We ran r2SCAN+D3(BJ)-ATM on the RbCaCO3F(11-20) surface (P-6m2) (5.1 Å thin film) and found that its specific surface energy is 0.53 J m⁻². When a freestanding sheet of HgNO3I (Pnma) (2 layers thick) is calculated with r2SCAN meta-GGA, the electron effective mass is 1.03 m_0. When the V6W5Mo(001) surface (Immm) (12.9 Å thin film) is calculated with DFT (PBEsol), the density of electronic states g(E) within roughly 0.2 eV on either side of the Fermi level is 0.881 states/eV per atom. When the CoNi2(010) surface (C2/c) (11.0 Å thin film) is calculated with PBEsol+DMFT, the max. long-lived d moment (PM state) is 1.738 Bohr magnetons and the maximum equal-time d-shell moment is 1.903 Bohr magnetons. When GaAlO3 (R3c) is calculated with r2SCAN meta-GGA, the V/N is 9.1 Å3/atom. When a neutral Te-on-S antisite in Cd2STe (I-42d) (40-atom cell, from the pure elements) is calculated with DFT (PBEsol), the defect formation enthalpy ΔHf is 0.60 eV. We ran PBEsol+DMFT on NiCu (P63/mmc) and found that its max. long-lived d moment (PM state) is 0.243 Bohr magnetons, its maximum equal-time d-shell moment is 1.000 Bohr magnetons and its quasiparticle mass renormalization is 1.967. When Mo on the Ta site (site 5 of 7) in Ta7WC4 (Pm) (1 in every 14 substituted) is calculated with HSE06 hybrid DFT, the ΔE_sub is 1.11 eV. When the Ca2Ni(010) surface (Pnma) (3.9 Å thin film) is calculated with HSE12s (remark: doubtful: it includes the strain energy of another functional's geometry), the specific surface energy is 0.67 J m⁻². We ran SevenNet-0 (machine-learned potential) on MgFeIr2 (Fm-3m) and found that its c11 is 193.3 GPa, its c12 is 215.9 GPa and its c44 is 32.12 GPa. When a neutral missing Rb atom in Rb2CuAuCl6 (I4/mmm) (periodic cell with 40 atoms) is calculated with HSE06 hybrid DFT (remark: doubtful), the calculated largest gap near EF is 0.977 eV and the calculated gap between the highest occupied and lowest unoccupied levels is 0.000 eV. We ran optB86b-vdW on Zn on the Al site (next to 2 Co and 6 Ru) in Ru2CoAl3 (Fmmm) (1 in every 12 substituted) (remark: doubtful: it includes the strain energy of another functional's geometry) and found that its ΔE_sub is 1.61 eV. We ran HSE06 hybrid DFT on Hg on the Ga site in Y2CuGa (P4/mmm) (1 in every 8 substituted) and found that its density of electronic states g(E) within roughly 0.4 eV on either side of the Fermi level is 0.519 states/eV per atom. When the SrCoNiP2(100) surface (I-4m2) (7.6 Å thin film) is calculated with MACE-MPA-0 (machine-learned potential), the specific surface energy is 1.10 J m⁻². We ran HSE06 hybrid DFT on a neutral missing La atom (next to 1 Ir, 2 Pd and 3 Te) in La4IrPdTe2 (P2/m) (periodic cell with 32 atoms) and found that its density of electronic states g(E) within roughly 0.4 eV on either side of the Fermi level is 0.515 states/eV per atom. When the (11-20) surface of Cd4ZnSe5 (R3m) (8.5 Å film) is calculated with r2SCAN meta-GGA, the E_vac − E_CBM is 4.14 eV. We ran r2SCAN meta-GGA on P on the Se site (site 4 of 4) in ordered Sn0.25Ge0.75Se2 (C2) (1 in every 24 substituted) and found that its lattice parameter a is 8.431 Å, its b-axis lattice constant is 9.785 Å, its c lattice constant is 8.451 Å, its average nearest-neighbor distance at the 2-coordinate dopant site is 2.426 Å and its relative change in mean atomic volume is -1.031 %. When the ThAsS(100) surface (P4/nmm) (4.0 Å thin film) is calculated with HSE06 hybrid DFT, the calculated energy gap is 0.00 eV. When the Nb3W(0001) surface (R-3m) (4.6 Å thin film) is calculated with r2SCAN meta-GGA, the calculated energy gap is 0.00 eV. When Au on the Pb site (site 1 of 2) in MgPb2SnTe4 (P2/m) (1 in every 8 substituted) is calculated with HSE06 hybrid DFT, the calculated largest gap near EF is 0.348 eV and the calculated gap between the highest occupied and lowest unoccupied levels is 0.000 eV. When the (001) surface of Ti3V2N4 (C2/m) (12.4 Å film) is calculated with DFT (PBEsol), the specific surface energy is 2.66 J m⁻². We ran DFT-LDA on Ti2In2N (R-3m) (remark: doubtful: it includes the strain energy of another functional's geometry) and found that its E_f is -1.14 eV per atom. We ran PBEsol+DMFT on Ru on the Be site in BeTe (F-43m) (1 in every 27 substituted) and found that its max. long-lived d moment (PM state) is 1.575 Bohr magnetons and its maximum equal-time d-shell moment is 1.982 Bohr magnetons. When the CaCu2Al2(100) surface (I4/mmm) (4.1 Å thin film) is calculated with HSE06 hybrid DFT, the E_vac − EF is 3.45 eV. We ran HSE06 hybrid DFT on Fe on the Pd site in A15 V3Pd (1 in every 8 substituted) and found that its ΔE_sub is 0.90 eV. We ran EAM (force field) on the Ti4CoCu3(100) surface (I4mm) (4.3 Å thin film) and found that its specific surface energy is 1.56 J m⁻². When B substituting for Si (site 3 of 4) in HfSi2C3 (P3m1) (1 in 16) is calculated with r2SCAN meta-GGA, the lattice parameter a is 3.213 Å, the c lattice constant is 16.11 Å, the average nearest-neighbor distance at the 4-coordinate dopant site is 1.838 Å and the relative change in mean atomic volume is -0.988 %. When the NiAs-type NiPo(10-10) surface (7.2 Å thin film) is calculated with DFT-LDA (remark: doubtful), the density of electronic states g(E) within roughly 0.2 eV on either side of the Fermi level is 0.719 states/eV per atom. We ran HSE06 hybrid DFT on Fe3Ni2 (Pmna) and found that its net magnetization is 2.05 μB/atom. In experiments on Fe0.6Ni0.4 (alloy, Fm-3m), the saturation moment per atom is 1.82 μB. We ran HISS+SOC on the Cs2SeF4Cl2(101) surface (I4/m) (5.8 Å thin film) and found that its E_vac − E_CBM is 2.69 eV. We ran DFT (PBEsol) on the CaYAuGe(110) surface (F-43m) (5.0 Å thin film) and found that its specific surface energy is 0.80 J m⁻². We ran DFT (PBEsol) on Hf substituting for Cu in Cu3Sn (P63/mmc) (1 in 18) and found that its density of electronic states g(E) within roughly 0.4 eV on either side of the Fermi level is 0.293 states/eV per atom.